Relaxed structures from a DFT study of AlCpI2 adsorbed on Al/Cu-terminated η2-CuAl(001) (axes b < c < a)

They can include metastable forms and reference structures, such as a clean host or a free molecule. Learned potentials proposed many of the starting structures, and made any amorphous part.

A slab (Al61C5Cu55H5I2), relaxed in rev-vdW-DF2 with the first 80 atoms held:
128
Lattice="11.861 0 0 -5.7262 10.3872 0 0 0 30" pbc="T T F"
Al 3.222 1.439 6
Cu 5.719 1.651 6.026
Al -0.295 3.516 6
Cu 2.202 3.728 6.026
Al 8.048 5.594 6
Cu -1.315 5.806 6.026
Al 4.531 7.671 6
Cu 7.028 7.883 6.026
Al 1.013 9.749 6
Cu 3.511 9.961 6.026
Al 8.217 1.863 6.053
Al 4.699 3.94 6.053
Al 1.182 6.018 6.053
Al -2.335 8.095 6.053
Al 6.008 10.173 6.053
Cu 1.074 1.818 7.314
Cu 9.417 3.895 7.314
Cu 5.9 5.973 7.314
Cu 2.382 8.05 7.314
Cu -1.135 10.128 7.314
Cu 10.333 1.429 7.399
Cu 6.815 3.507 7.399
Cu 3.298 5.584 7.399
Cu -0.219 7.662 7.399
Cu -3.737 9.739 7.399
Al 5.745 1.694 8.638
Al 2.228 3.772 8.638
Al -1.29 5.849 8.638
Al 7.054 7.926 8.638
Al 3.536 10.004 8.638
Al 2.954 0.985 8.86
Al -0.563 3.063 8.86
Al 7.78 5.14 8.86
Al 4.263 7.217 8.86
Al 0.745 9.295 8.86
Al 0.163 0.276 9.083
Al 8.507 2.353 9.083
Al 4.989 4.431 9.083
Al 1.472 6.508 9.083
Al -2.046 8.586 9.083
Cu 7.436 0.541 10.321
Cu 3.919 2.618 10.321
Cu 0.401 4.696 10.321
Cu -3.116 6.773 10.321
Cu 5.227 8.851 10.321
Cu 4.834 0.152 10.406
Cu 1.317 2.229 10.406
Cu -2.201 4.307 10.406
Cu 6.143 6.384 10.406
Cu 2.625 8.462 10.406
Al 9.552 0.107 11.668
Cu 0.189 0.319 11.694
Al 2.686 0.531 11.72
Al 6.035 2.185 11.668
Cu 8.532 2.397 11.694
Al -0.832 2.608 11.72
Al 2.517 4.262 11.668
Cu 5.015 4.474 11.694
Al 7.512 4.686 11.72
Al -1 6.34 11.668
Cu 1.497 6.551 11.694
Al 3.995 6.763 11.72
Al -4.518 8.417 11.668
Cu -2.02 8.629 11.694
Al 0.477 8.841 11.72
Cu 7.404 0.486 12.982
Cu 3.886 2.564 12.982
Cu 0.369 4.641 12.982
Cu -3.148 6.718 12.982
Cu 5.195 8.796 12.982
Cu 4.802 0.097 13.067
Cu 1.284 2.175 13.067
Cu -2.233 4.252 13.067
Cu 6.111 6.33 13.067
Cu 2.593 8.407 13.067
Al 0.214 0.362 14.305
Al 8.557 2.44 14.305
Al 5.04 4.517 14.305
Al 1.523 6.595 14.305
Al -1.995 8.672 14.305
Al 5.777 1.769 14.522
Al 2.298 3.845 14.499
Al 7.108 7.994 14.537
Al 3.584 10.062 14.533
Al -1.289 5.907 14.558
Al -0.53 3.093 14.744
Al 7.786 5.2 14.743
Al 0.769 9.342 14.746
Al 2.983 1.04 14.752
Al 4.294 7.27 14.764
Cu 7.693 0.959 16.116
Cu 10.257 1.285 16.064
Cu 6.758 3.355 16.063
Cu 0.63 5.123 16.102
Cu 3.215 5.434 16.084
Cu -0.298 7.515 16.067
Cu -3.837 9.619 16.081
Cu 4.183 3.065 16.189
Cu -2.817 7.204 16.229
Cu 5.494 9.288 16.178
Al 5.447 5.146 17.107
Al 1.918 7.251 17.067
Al -1.617 9.33 17.084
Cu 3.032 1.155 17.245
Cu -0.49 3.216 17.224
Cu 7.925 5.271 17.235
Cu 0.843 9.454 17.249
Al 5.526 1.317 17.303
Al 8.881 2.982 17.339
Al 1.953 3.356 17.261
Cu 4.373 7.371 17.267
Al 6.855 7.529 17.315
Al 3.329 9.648 17.335
Al 0.532 0.918 17.381
Al -1.462 5.456 17.525
H -1.118 7.21 19.419
Al -0.82 2.878 19.498
H 1.494 6.531 19.64
C -0.739 6.258 19.797
I 8.453 2.107 20.002
C 0.649 5.942 20
I 0.367 0.538 20.21
C -1.507 5.297 20.477
H -2.591 5.289 20.574
C 0.741 4.785 20.746
C -0.608 4.316 21.027
H 1.656 4.288 21.063
H -0.872 3.684 21.882

A slab (Al61C5Cu55H5I2), relaxed in rev-vdW-DF2 with the first 80 atoms held:
128
Lattice="11.861 0 0 -5.7262 10.3872 0 0 0 30" pbc="T T F"
Al 3.222 1.439 6
Cu 5.719 1.651 6.026
Al -0.295 3.516 6
Cu 2.202 3.728 6.026
Al 8.048 5.594 6
Cu -1.315 5.806 6.026
Al 4.531 7.671 6
Cu 7.028 7.883 6.026
Al 1.013 9.749 6
Cu 3.511 9.961 6.026
Al 8.217 1.863 6.053
Al 4.699 3.94 6.053
Al 1.182 6.018 6.053
Al -2.335 8.095 6.053
Al 6.008 10.173 6.053
Cu 1.074 1.818 7.314
Cu 9.417 3.895 7.314
Cu 5.9 5.973 7.314
Cu 2.382 8.05 7.314
Cu -1.135 10.128 7.314
Cu 10.333 1.429 7.399
Cu 6.815 3.507 7.399
Cu 3.298 5.584 7.399
Cu -0.219 7.662 7.399
Cu -3.737 9.739 7.399
Al 5.745 1.694 8.638
Al 2.228 3.772 8.638
Al -1.29 5.849 8.638
Al 7.054 7.926 8.638
Al 3.536 10.004 8.638
Al 2.954 0.985 8.86
Al -0.563 3.063 8.86
Al 7.78 5.14 8.86
Al 4.263 7.217 8.86
Al 0.745 9.295 8.86
Al 0.163 0.276 9.083
Al 8.507 2.353 9.083
Al 4.989 4.431 9.083
Al 1.472 6.508 9.083
Al -2.046 8.586 9.083
Cu 7.436 0.541 10.321
Cu 3.919 2.618 10.321
Cu 0.401 4.696 10.321
Cu -3.116 6.773 10.321
Cu 5.227 8.851 10.321
Cu 4.834 0.152 10.406
Cu 1.317 2.229 10.406
Cu -2.201 4.307 10.406
Cu 6.143 6.384 10.406
Cu 2.625 8.462 10.406
Al 9.552 0.107 11.668
Cu 0.189 0.319 11.694
Al 2.686 0.531 11.72
Al 6.035 2.185 11.668
Cu 8.532 2.397 11.694
Al -0.832 2.608 11.72
Al 2.517 4.262 11.668
Cu 5.015 4.474 11.694
Al 7.512 4.686 11.72
Al -1 6.34 11.668
Cu 1.497 6.551 11.694
Al 3.995 6.763 11.72
Al -4.518 8.417 11.668
Cu -2.02 8.629 11.694
Al 0.477 8.841 11.72
Cu 7.404 0.486 12.982
Cu 3.886 2.564 12.982
Cu 0.369 4.641 12.982
Cu -3.148 6.718 12.982
Cu 5.195 8.796 12.982
Cu 4.802 0.097 13.067
Cu 1.284 2.175 13.067
Cu -2.233 4.252 13.067
Cu 6.111 6.33 13.067
Cu 2.593 8.407 13.067
Al 0.214 0.362 14.305
Al 8.557 2.44 14.305
Al 5.04 4.517 14.305
Al 1.523 6.595 14.305
Al -1.995 8.672 14.305
Al 5.799 1.762 14.536
Al 2.276 3.83 14.533
Al -1.258 5.924 14.522
Al 7.124 8 14.499
Al 3.538 10.062 14.558
Al -0.539 3.11 14.746
Al 4.296 7.248 14.744
Al 0.751 9.354 14.743
Al 2.986 1.038 14.764
Al 7.809 5.194 14.752
Cu 10.254 1.283 16.066
Cu 6.715 3.386 16.081
Cu 0.658 5.114 16.115
Cu 3.222 5.44 16.064
Cu -0.277 7.51 16.063
Cu 5.456 9.277 16.102
Cu -3.82 9.589 16.084
Cu 7.735 0.971 16.228
Cu 4.185 3.055 16.178
Cu -2.852 7.219 16.188
Al 0.609 1.018 17.068
Al 8.935 3.096 17.085
Al -1.588 9.3 17.107
Cu -0.466 3.222 17.248
Cu 7.858 5.309 17.245
Cu 4.336 7.37 17.224
Cu 0.891 9.425 17.236
Cu 3.064 1.138 17.267
Al 5.546 1.296 17.314
Al 2.02 3.415 17.334
Al -1.509 5.471 17.302
Al 1.846 7.136 17.34
Al 6.78 7.511 17.261
Al 5.359 5.072 17.38
Al 3.364 9.61 17.524
H 9.434 0.969 19.418
Al 4.007 7.029 19.498
H 0.185 0.29 19.634
C 9.813 0.017 19.796
I 1.42 6.255 20
C 5.476 10.09 19.997
I 5.196 4.689 20.211
C 3.321 9.444 20.479
H 2.237 9.435 20.578
C 5.569 8.935 20.746
C 4.221 8.465 21.03
H 6.485 8.438 21.063
H 3.958 7.834 21.886

A slab (Al61C5Cu55H5I2), relaxed in rev-vdW-DF2 with the first 80 atoms held:
128
Lattice="11.861 0 0 -5.7262 10.3872 0 0 0 30" pbc="T T F"
Al 3.222 1.439 6
Cu 5.719 1.651 6.026
Al -0.295 3.516 6
Cu 2.202 3.728 6.026
Al 8.048 5.594 6
Cu -1.315 5.806 6.026
Al 4.531 7.671 6
Cu 7.028 7.883 6.026
Al 1.013 9.749 6
Cu 3.511 9.961 6.026
Al 8.217 1.863 6.053
Al 4.699 3.94 6.053
Al 1.182 6.018 6.053
Al -2.335 8.095 6.053
Al 6.008 10.173 6.053
Cu 1.074 1.818 7.314
Cu 9.417 3.895 7.314
Cu 5.9 5.973 7.314
Cu 2.382 8.05 7.314
Cu -1.135 10.128 7.314
Cu 10.333 1.429 7.399
Cu 6.815 3.507 7.399
Cu 3.298 5.584 7.399
Cu -0.219 7.662 7.399
Cu -3.737 9.739 7.399
Al 5.745 1.694 8.638
Al 2.228 3.772 8.638
Al -1.29 5.849 8.638
Al 7.054 7.926 8.638
Al 3.536 10.004 8.638
Al 2.954 0.985 8.86
Al -0.563 3.063 8.86
Al 7.78 5.14 8.86
Al 4.263 7.217 8.86
Al 0.745 9.295 8.86
Al 0.163 0.276 9.083
Al 8.507 2.353 9.083
Al 4.989 4.431 9.083
Al 1.472 6.508 9.083
Al -2.046 8.586 9.083
Cu 7.436 0.541 10.321
Cu 3.919 2.618 10.321
Cu 0.401 4.696 10.321
Cu -3.116 6.773 10.321
Cu 5.227 8.851 10.321
Cu 4.834 0.152 10.406
Cu 1.317 2.229 10.406
Cu -2.201 4.307 10.406
Cu 6.143 6.384 10.406
Cu 2.625 8.462 10.406
Al 9.552 0.107 11.668
Cu 0.189 0.319 11.694
Al 2.686 0.531 11.72
Al 6.035 2.185 11.668
Cu 8.532 2.397 11.694
Al -0.832 2.608 11.72
Al 2.517 4.262 11.668
Cu 5.015 4.474 11.694
Al 7.512 4.686 11.72
Al -1 6.34 11.668
Cu 1.497 6.551 11.694
Al 3.995 6.763 11.72
Al -4.518 8.417 11.668
Cu -2.02 8.629 11.694
Al 0.477 8.841 11.72
Cu 7.404 0.486 12.982
Cu 3.886 2.564 12.982
Cu 0.369 4.641 12.982
Cu -3.148 6.718 12.982
Cu 5.195 8.796 12.982
Cu 4.802 0.097 13.067
Cu 1.284 2.175 13.067
Cu -2.233 4.252 13.067
Cu 6.111 6.33 13.067
Cu 2.593 8.407 13.067
Al 0.214 0.362 14.305
Al 8.557 2.44 14.305
Al 5.04 4.517 14.305
Al 1.523 6.595 14.305
Al -1.995 8.672 14.305
Al 5.777 1.765 14.526
Al 2.275 3.839 14.537
Al -1.254 5.921 14.536
Al 7.106 7.982 14.541
Al 3.567 10.073 14.525
Al 7.817 5.166 14.717
Al 0.746 9.34 14.722
Al 2.978 1.036 14.771
Al -0.528 3.116 14.757
Al 4.298 7.262 14.758
Cu 7.702 0.967 16.142
Cu 10.256 1.286 16.058
Cu 6.722 3.368 16.072
Cu 3.197 5.473 16.06
Cu -0.268 7.501 16.083
Cu 5.488 9.288 16.13
Cu -3.826 9.588 16.11
Cu 4.179 3.071 16.201
Cu 0.666 5.13 16.164
Cu -2.868 7.228 16.199
Al 0.582 0.991 17.139
Al 8.936 3.075 17.098
Al 5.408 5.19 17.113
Al -1.589 9.308 17.087
Cu 7.868 5.298 17.187
Cu 0.869 9.425 17.201
Cu 3.054 1.143 17.273
Al 5.541 1.294 17.296
Cu -0.468 3.22 17.263
Al 2.004 3.401 17.329
Al -1.512 5.473 17.306
Cu 4.377 7.395 17.253
Al 1.875 7.152 17.391
Al 3.323 9.657 17.404
Al 6.833 7.588 17.491
Al 4.15 7.715 19.546
H -3.371 7.837 19.523
H 7.738 5.265 19.925
C 7.526 7.508 19.915
I 3.499 10.363 20.097
C 7.17 6.145 20.224
I 1.81 6.494 20.201
C 6.571 8.352 20.5
H 6.591 9.44 20.509
C 5.991 6.147 20.939
C 5.553 7.526 21.1
H 5.456 5.275 21.311
H 4.92 7.872 21.924

A slab (Al61C5Cu55H5I2), relaxed in rev-vdW-DF2 with the first 80 atoms held:
128
Lattice="11.861 0 0 -5.7262 10.3872 0 0 0 30" pbc="T T F"
Al 3.222 1.439 6
Cu 5.719 1.651 6.026
Al -0.295 3.516 6
Cu 2.202 3.728 6.026
Al 8.048 5.594 6
Cu -1.315 5.806 6.026
Al 4.531 7.671 6
Cu 7.028 7.883 6.026
Al 1.013 9.749 6
Cu 3.511 9.961 6.026
Al 8.217 1.863 6.053
Al 4.699 3.94 6.053
Al 1.182 6.018 6.053
Al -2.335 8.095 6.053
Al 6.008 10.173 6.053
Cu 1.074 1.818 7.314
Cu 9.417 3.895 7.314
Cu 5.9 5.973 7.314
Cu 2.382 8.05 7.314
Cu -1.135 10.128 7.314
Cu 10.333 1.429 7.399
Cu 6.815 3.507 7.399
Cu 3.298 5.584 7.399
Cu -0.219 7.662 7.399
Cu -3.737 9.739 7.399
Al 5.745 1.694 8.638
Al 2.228 3.772 8.638
Al -1.29 5.849 8.638
Al 7.054 7.926 8.638
Al 3.536 10.004 8.638
Al 2.954 0.985 8.86
Al -0.563 3.063 8.86
Al 7.78 5.14 8.86
Al 4.263 7.217 8.86
Al 0.745 9.295 8.86
Al 0.163 0.276 9.083
Al 8.507 2.353 9.083
Al 4.989 4.431 9.083
Al 1.472 6.508 9.083
Al -2.046 8.586 9.083
Cu 7.436 0.541 10.321
Cu 3.919 2.618 10.321
Cu 0.401 4.696 10.321
Cu -3.116 6.773 10.321
Cu 5.227 8.851 10.321
Cu 4.834 0.152 10.406
Cu 1.317 2.229 10.406
Cu -2.201 4.307 10.406
Cu 6.143 6.384 10.406
Cu 2.625 8.462 10.406
Al 9.552 0.107 11.668
Cu 0.189 0.319 11.694
Al 2.686 0.531 11.72
Al 6.035 2.185 11.668
Cu 8.532 2.397 11.694
Al -0.832 2.608 11.72
Al 2.517 4.262 11.668
Cu 5.015 4.474 11.694
Al 7.512 4.686 11.72
Al -1 6.34 11.668
Cu 1.497 6.551 11.694
Al 3.995 6.763 11.72
Al -4.518 8.417 11.668
Cu -2.02 8.629 11.694
Al 0.477 8.841 11.72
Cu 7.404 0.486 12.982
Cu 3.886 2.564 12.982
Cu 0.369 4.641 12.982
Cu -3.148 6.718 12.982
Cu 5.195 8.796 12.982
Cu 4.802 0.097 13.067
Cu 1.284 2.175 13.067
Cu -2.233 4.252 13.067
Cu 6.111 6.33 13.067
Cu 2.593 8.407 13.067
Al 0.214 0.362 14.305
Al 8.557 2.44 14.305
Al 5.04 4.517 14.305
Al 1.523 6.595 14.305
Al -1.995 8.672 14.305
Al 5.791 1.753 14.533
Al 2.262 3.847 14.524
Al -1.219 5.919 14.5
Al 3.592 10.071 14.535
Al 7.056 7.987 14.554
Al 2.979 1.033 14.748
Al 7.812 5.17 14.742
Al 4.273 7.278 14.747
Al -0.533 3.117 14.752
Al 0.778 9.346 14.762
Cu 10.235 1.307 16.079
Cu 4.178 3.038 16.123
Cu 6.74 3.361 16.064
Cu 3.244 5.432 16.067
Cu -2.883 7.195 16.095
Cu -0.3 7.51 16.082
Cu -3.813 9.591 16.068
Cu 7.703 0.975 16.171
Cu 0.667 5.141 16.191
Cu 5.53 9.282 16.234
Al 0.593 1.016 17.09
Al 1.932 7.222 17.109
Al -1.598 9.325 17.068
Cu -0.484 3.23 17.245
Cu 7.858 5.286 17.22
Cu 4.411 7.349 17.242
Cu 3.055 1.143 17.251
Al 5.54 1.336 17.335
Al 2.01 3.392 17.304
Al 5.368 5.056 17.348
Al -1.562 5.432 17.266
Cu 0.857 9.446 17.265
Al 3.337 9.606 17.312
Al 8.877 2.99 17.378
Al 6.886 7.524 17.504
Al 7.554 4.955 19.5
H -4.416 9.282 19.451
H -1.833 8.497 19.639
C -4.073 8.324 19.843
I 4.952 4.242 20.02
C -2.698 7.942 20.005
I 8.692 2.576 20.187
C 6.991 7.385 20.512
H 5.91 7.423 20.632
C -2.643 6.767 20.73
H -1.744 6.228 21.026
C 7.856 6.351 21.032
H 7.586 5.734 21.895

A slab (Al61C5Cu55H5I2), relaxed in rev-vdW-DF2 with the first 80 atoms held:
128
Lattice="11.861 0 0 -5.7262 10.3872 0 0 0 30" pbc="T T F"
Al 3.222 1.439 6
Cu 5.719 1.651 6.026
Al -0.295 3.516 6
Cu 2.202 3.728 6.026
Al 8.048 5.594 6
Cu -1.315 5.806 6.026
Al 4.531 7.671 6
Cu 7.028 7.883 6.026
Al 1.013 9.749 6
Cu 3.511 9.961 6.026
Al 8.217 1.863 6.053
Al 4.699 3.94 6.053
Al 1.182 6.018 6.053
Al -2.335 8.095 6.053
Al 6.008 10.173 6.053
Cu 1.074 1.818 7.314
Cu 9.417 3.895 7.314
Cu 5.9 5.973 7.314
Cu 2.382 8.05 7.314
Cu -1.135 10.128 7.314
Cu 10.333 1.429 7.399
Cu 6.815 3.507 7.399
Cu 3.298 5.584 7.399
Cu -0.219 7.662 7.399
Cu -3.737 9.739 7.399
Al 5.745 1.694 8.638
Al 2.228 3.772 8.638
Al -1.29 5.849 8.638
Al 7.054 7.926 8.638
Al 3.536 10.004 8.638
Al 2.954 0.985 8.86
Al -0.563 3.063 8.86
Al 7.78 5.14 8.86
Al 4.263 7.217 8.86
Al 0.745 9.295 8.86
Al 0.163 0.276 9.083
Al 8.507 2.353 9.083
Al 4.989 4.431 9.083
Al 1.472 6.508 9.083
Al -2.046 8.586 9.083
Cu 7.436 0.541 10.321
Cu 3.919 2.618 10.321
Cu 0.401 4.696 10.321
Cu -3.116 6.773 10.321
Cu 5.227 8.851 10.321
Cu 4.834 0.152 10.406
Cu 1.317 2.229 10.406
Cu -2.201 4.307 10.406
Cu 6.143 6.384 10.406
Cu 2.625 8.462 10.406
Al 9.552 0.107 11.668
Cu 0.189 0.319 11.694
Al 2.686 0.531 11.72
Al 6.035 2.185 11.668
Cu 8.532 2.397 11.694
Al -0.832 2.608 11.72
Al 2.517 4.262 11.668
Cu 5.015 4.474 11.694
Al 7.512 4.686 11.72
Al -1 6.34 11.668
Cu 1.497 6.551 11.694
Al 3.995 6.763 11.72
Al -4.518 8.417 11.668
Cu -2.02 8.629 11.694
Al 0.477 8.841 11.72
Cu 7.404 0.486 12.982
Cu 3.886 2.564 12.982
Cu 0.369 4.641 12.982
Cu -3.148 6.718 12.982
Cu 5.195 8.796 12.982
Cu 4.802 0.097 13.067
Cu 1.284 2.175 13.067
Cu -2.233 4.252 13.067
Cu 6.111 6.33 13.067
Cu 2.593 8.407 13.067
Al 0.214 0.362 14.305
Al 8.557 2.44 14.305
Al 5.04 4.517 14.305
Al 1.523 6.595 14.305
Al -1.995 8.672 14.305
Al 5.791 1.753 14.525
Al 2.252 3.845 14.54
Al -1.244 5.915 14.536
Al 7.089 8 14.536
Al 3.582 10.067 14.526
Al -0.558 3.107 14.717
Al 0.785 9.317 14.722
Al 2.975 1.037 14.757
Al 7.81 5.196 14.757
Al 4.296 7.262 14.772
Cu 7.68 0.98 16.143
Cu 10.256 1.281 16.072
Cu 4.175 3.057 16.129
Cu 6.726 3.37 16.058
Cu 3.209 5.432 16.111
Cu -0.336 7.541 16.083
Cu -3.786 9.596 16.06
Cu 0.679 5.133 16.2
Cu -2.865 7.214 16.163
Cu 5.497 9.297 16.201
Al 0.624 1.007 17.114
Al 8.93 3.078 17.098
Al 5.412 5.142 17.14
Al 1.883 7.256 17.089
Cu -0.468 3.215 17.187
Cu 0.799 9.467 17.201
Cu 3.053 1.169 17.253
Cu 7.871 5.3 17.263
Al -1.514 5.473 17.306
Cu 4.352 7.381 17.273
Al 6.836 7.552 17.329
Al 3.284 9.632 17.296
Al 5.542 1.34 17.406
Al -1.677 9.249 17.391
Al 2.036 3.411 17.484
Al 3.432 1.119 19.547
H 1.395 4.954 19.548
H -0.471 3.028 19.926
C 1.584 3.952 19.937
I 6.059 1.849 20.099
C 0.574 2.965 20.228
I -2.215 8.865 20.195
C 2.786 3.531 20.52
H 3.723 4.086 20.539
C 1.155 1.932 20.933
C 2.569 2.23 21.104
H 0.658 1.032 21.293
H 3.176 1.844 21.93

A slab (Al61C5Cu55H5I2), relaxed in rev-vdW-DF2 with the first 80 atoms held:
128
Lattice="11.861 0 0 -5.7262 10.3872 0 0 0 30" pbc="T T F"
Al 3.222 1.439 6
Cu 5.719 1.651 6.026
Al -0.295 3.516 6
Cu 2.202 3.728 6.026
Al 8.048 5.594 6
Cu -1.315 5.806 6.026
Al 4.531 7.671 6
Cu 7.028 7.883 6.026
Al 1.013 9.749 6
Cu 3.511 9.961 6.026
Al 8.217 1.863 6.053
Al 4.699 3.94 6.053
Al 1.182 6.018 6.053
Al -2.335 8.095 6.053
Al 6.008 10.173 6.053
Cu 1.074 1.818 7.314
Cu 9.417 3.895 7.314
Cu 5.9 5.973 7.314
Cu 2.382 8.05 7.314
Cu -1.135 10.128 7.314
Cu 10.333 1.429 7.399
Cu 6.815 3.507 7.399
Cu 3.298 5.584 7.399
Cu -0.219 7.662 7.399
Cu -3.737 9.739 7.399
Al 5.745 1.694 8.638
Al 2.228 3.772 8.638
Al -1.29 5.849 8.638
Al 7.054 7.926 8.638
Al 3.536 10.004 8.638
Al 2.954 0.985 8.86
Al -0.563 3.063 8.86
Al 7.78 5.14 8.86
Al 4.263 7.217 8.86
Al 0.745 9.295 8.86
Al 0.163 0.276 9.083
Al 8.507 2.353 9.083
Al 4.989 4.431 9.083
Al 1.472 6.508 9.083
Al -2.046 8.586 9.083
Cu 7.436 0.541 10.321
Cu 3.919 2.618 10.321
Cu 0.401 4.696 10.321
Cu -3.116 6.773 10.321
Cu 5.227 8.851 10.321
Cu 4.834 0.152 10.406
Cu 1.317 2.229 10.406
Cu -2.201 4.307 10.406
Cu 6.143 6.384 10.406
Cu 2.625 8.462 10.406
Al 9.552 0.107 11.668
Cu 0.189 0.319 11.694
Al 2.686 0.531 11.72
Al 6.035 2.185 11.668
Cu 8.532 2.397 11.694
Al -0.832 2.608 11.72
Al 2.517 4.262 11.668
Cu 5.015 4.474 11.694
Al 7.512 4.686 11.72
Al -1 6.34 11.668
Cu 1.497 6.551 11.694
Al 3.995 6.763 11.72
Al -4.518 8.417 11.668
Cu -2.02 8.629 11.694
Al 0.477 8.841 11.72
Cu 7.404 0.486 12.982
Cu 3.886 2.564 12.982
Cu 0.369 4.641 12.982
Cu -3.148 6.718 12.982
Cu 5.195 8.796 12.982
Cu 4.802 0.097 13.067
Cu 1.284 2.175 13.067
Cu -2.233 4.252 13.067
Cu 6.111 6.33 13.067
Cu 2.593 8.407 13.067
Al 0.214 0.362 14.305
Al 8.557 2.44 14.305
Al 5.04 4.517 14.305
Al 1.523 6.595 14.305
Al -1.995 8.672 14.305
Al 5.772 1.783 14.537
Al 7.119 7.993 14.537
Al 3.571 10.063 14.518
Al 2.259 3.768 14.616
Al -1.308 5.875 14.616
Al 3.018 1.007 14.742
Al -0.565 3.06 14.65
Al 7.768 5.207 14.742
Al 4.288 7.265 14.732
Al 0.775 9.34 14.732
Cu 10.234 1.262 16.032
Cu 0.641 5.101 16.044
Cu 3.205 5.468 16.042
Cu -0.276 7.524 16.042
Cu 7.691 0.976 16.145
Cu 6.777 3.362 16.082
Cu 5.485 9.284 16.144
Cu -3.845 9.635 16.082
Cu 4.152 3.125 16.264
Cu -2.785 7.222 16.265
Cu -0.488 3.191 17.051
Al 5.457 5.163 17.084
Al -1.631 9.349 17.083
Cu 2.983 1.232 17.223
Cu 7.982 5.285 17.223
Cu 4.358 7.364 17.218
Cu 0.827 9.448 17.218
Al 0.533 0.974 17.337
Al 5.496 1.33 17.302
Al 8.938 3.015 17.336
Al 1.822 7.102 17.321
Al 6.855 7.533 17.302
Al 3.283 9.575 17.281
Al 1.947 3.604 17.669
Al -1.302 5.522 17.669
Al -0.698 2.831 19.383
C 1.95 5.963 19.535
C 0.763 6.663 19.535
C 1.713 4.495 19.568
C -0.407 5.745 19.568
H 2.937 6.422 19.63
H 0.687 7.75 19.629
I 0.262 0.427 20.127
I 8.595 2.508 20.128
C 0.239 4.419 20.092
H 2.43 3.971 20.22
H -1.212 6.12 20.22
H 0.257 4.45 21.2
